According to DFT-PBEsol, ordered Cd0.5Zn0.5S (No. 156) ((0001) plane strained biaxially by +2%, remaining dimensions unchanged) has a strain energy of 6.965 meV atom⁻¹ and a direction-averaged in-plane stress σip (positive for tension) of 2.724 GPa.

According to PET-OMat-S+D3(BJ) (machine-learned potential), ordered Mg0.5Zn0.5Se (No. 186) (ε_biax = +1.2% in the (0001) plane) has a strain energy of 2.159 meV atom⁻¹ and a direction-averaged in-plane stress σip (positive for tension) of 1.154 GPa.

According to MACE-MPA-0 (machine-learned potential), Ru2Pt (No. 12) (applied [001]–[010] shear of +4.5%) has a strain energy of 14.81 meV atom⁻¹ and a shear stress component of 7.276 GPa.

According to MEAM (force field), Ni3Cu (No. 139) (uniaxial [110] strain of -3%) has a strain energy of 8.079 meV atom⁻¹ and an axial stress under uniaxial loading (tensile positive) of -8.235 GPa.

According to MACE-MPA-0 (machine-learned potential), MgPb4SSe4 (I4mm) (+2.4% biaxial strain in the (110) plane, other dimensions held) has a strain energy of 8.625 meV atom⁻¹ and a direction-averaged in-plane stress σip (positive for tension) of 1.786 GPa.

At the DFT (LDA) level, ordered TiSe1.5Te0.5 (No. 156) (ε_biax = +1% in the (0001) plane) (remark: doubtful: it includes the strain energy of another functional's geometry) shows a strain energy of 5.183 meV atom⁻¹.

At the PET-OMAD-S (machine-learned potential) level, Sr3HfTiO7 (I4mm) (-1% biaxial strain in the (110) plane) shows a strain energy of 2.366 meV atom⁻¹ and a direction-averaged in-plane stress σip (positive for tension) of -2.836 GPa.

At the DFT-PBEsol level, ordered Hf0.25Zr0.5Ti0.25O2 (No. 111) (+1.5% [001] uniaxial strain, lateral dimensions fixed) shows a strain energy of 2.637 meV atom⁻¹ and an axial stress under uniaxial loading (tensile positive) of 5.613 GPa.

At the MACE-MPA-0 (machine-learned potential) level, ordered In0.25Ga0.5Al0.25Sb (No. 8) (+1.5% [100] uniaxial strain, lateral dimensions fixed) shows a strain energy of 1.939 meV atom⁻¹ and an axial stress under uniaxial loading (tensile positive) of 1.307 GPa.

According to GFN1-xTB (tight binding), Ni3PdSi4 (No. 6) (+2.4% [010] uniaxial strain, lateral dimensions fixed) (remark: doubtful: it relaxed to a cell whose proportions differ from the given one's by over 8%) has a strain energy of 3.161 meV atom⁻¹ and an axial stress under uniaxial loading (tensile positive) of 2.720 GPa.

At the DFT-PBE level, ordered GaP0.625As0.375 (No. 6) (ε_biax = +1.5% in the (100) plane) shows a strain energy of 4.535 meV atom⁻¹ and a direction-averaged in-plane stress σip (positive for tension) of 2.254 GPa.

At the PET-OMat-S+D3(BJ) (machine-learned potential) level, SnSSe (No. 8) ((001) plane strained biaxially by +2%, remaining dimensions unchanged) shows a strain energy of 5.457 meV atom⁻¹ and a direction-averaged in-plane stress σip (positive for tension) of 1.673 GPa.

According to DFT-PBE, ordered NbAs0.5P0.5 (No. 44) (uniaxial [100] strain of -1%) has a strain energy of 1.140 meV atom⁻¹ and an axial stress under uniaxial loading (tensile positive) of -2.240 GPa.

According to PET-OMat-S (machine-learned potential), ordered In0.5Ga0.5Sb (No. 156) (uniaxial [11-20] strain of -1%) has a strain energy of 0.639 meV atom⁻¹ and an axial stress under uniaxial loading (tensile positive) of -0.587 GPa.

According to DFT-PBE, SnGe2SiO8 (Pmmm) (-1.5% biaxial strain in the (001) plane) has a strain energy of 9.851 meV atom⁻¹ and a direction-averaged in-plane stress σip (positive for tension) of -10.31 GPa.

At the DFT-PBEsol level, ZrNb3Si2Ge2 (No. 25) (ε_biax = +0.8% in the (001) plane) (remark: doubtful) shows a strain energy of 2.199 meV atom⁻¹.

According to DFT-PBE, Al6PAs3Sb2 (No. 156) (ε_biax = +0.8% in the (10-10) plane) has a strain energy of 1.257 meV atom⁻¹ and a direction-averaged in-plane stress σip (positive for tension) of 1.016 GPa.

According to GFN1-xTB (tight binding), ordered In0.2Al0.8P (No. 160) (+1% [0001] uniaxial strain, lateral dimensions fixed) has a strain energy of 0.925 meV atom⁻¹ and an axial stress under uniaxial loading (tensile positive) of 1.310 GPa.

According to DFT-PBEsol, an atomically thin sheet of molybdenum disulfide (MoS2) (+2.4% in-plane biaxial strain) has a strain energy of 16.41 meV atom⁻¹ and an average in-plane stress (tensile positive) of 3.823 N/m.

At the PET-OMAD-S (machine-learned potential) level, LaYSc2O6 (No. 187) (+3% [1-100] uniaxial strain, lateral dimensions fixed) shows a strain energy of 8.514 meV atom⁻¹ and an axial stress under uniaxial loading (tensile positive) of 6.104 GPa.

According to PET-OMAD-S+D3(BJ) (machine-learned potential), gamma-lithium orthovanadate (uniaxial [001] strain of -3%) has a strain energy of 1.009 meV atom⁻¹ and an axial stress under uniaxial loading (tensile positive) of -0.944 GPa.

At the DFT-PBE level, willemite-II Si3N4 (I-43d) (+3% biaxial strain in the (111) plane, other dimensions held) shows a strain energy of 33.18 meV atom⁻¹ and a direction-averaged in-plane stress σip (positive for tension) of 17.07 GPa.

According to DFT-PBEsol, ZrSiC2 (No. 160) (+2.25% [0001] uniaxial strain, lateral dimensions fixed) has a strain energy of 7.267 meV atom⁻¹ and an axial stress under uniaxial loading (tensile positive) of 7.724 GPa.

At the PET-OMAD-S (machine-learned potential) level, CuPt-ordered In2PAs (R3m) (+3% biaxial strain in the (10-10) plane) shows a strain energy of 15.53 meV atom⁻¹ and a direction-averaged in-plane stress σip (positive for tension) of 3.005 GPa.

According to SevenNet-0 (machine-learned potential), zinc-blende indium phosphide (ε_biax = -4.5% in the (001) plane) has a strain energy of 33.42 meV atom⁻¹ and a direction-averaged in-plane stress σip (positive for tension) of -4.477 GPa.

According to PET-MAD-S 1.6 (machine-learned potential), ordered BiTe0.25Se0.75 (No. 166) (ε_biax = -1% in the (0001) plane) has a strain energy of 0.392 meV atom⁻¹ and a direction-averaged in-plane stress σip (positive for tension) of -0.166 GPa.

According to vdW-DF-C09, ordered GaAs0.8Sb0.2 (No. 160) (ε_biax = -1% in the (10-10) plane) has a strain energy of 1.795 meV atom⁻¹ and a direction-averaged in-plane stress σip (positive for tension) of -1.263 GPa.

At the Stillinger-Weber (force field) level, ordered Hg0.5Zn0.5Se0.25Te0.75 (No. 6) (ε_biax = +2% in the (001) plane) shows a strain energy of 6.037 meV atom⁻¹ and a direction-averaged in-plane stress σip (positive for tension) of 1.642 GPa.

According to DFT-PBEsol, a sheet of ZrSe3 (+1.6% biaxial strain in its plane) has a strain energy of 4.330 meV atom⁻¹ and an average in-plane stress (tensile positive) of 1.755 N/m.

At the MACE-MPA-0+D3(BJ) (machine-learned potential) level, Al2CS (No. 160) (ε_biax = -1% in the (0001) plane) shows a strain energy of 3.036 meV atom⁻¹ and a direction-averaged in-plane stress σip (positive for tension) of -3.289 GPa.

At the MACE-MPA-0+D3(BJ) (machine-learned potential) level, ordered MoS0.5SeTe0.5 (No. 156) (ε_biax = -0.8% in the (0001) plane) shows a strain energy of 1.584 meV atom⁻¹ and a direction-averaged in-plane stress σip (positive for tension) of -1.588 GPa.

At the GFN1-xTB (tight binding) level, ordered Sn0.5Ge0.5 (No. 216) (ε_biax = +1.5% in the (001) plane) shows a strain energy of 2.754 meV atom⁻¹ and a direction-averaged in-plane stress σip (positive for tension) of 1.016 GPa.